At the PBEsol level, orthorhombic tritantalum pentanitride shows a calculated widest gap near the Fermi level of 1.146 eV and a calculated gap between filled and empty levels of 1.146 eV.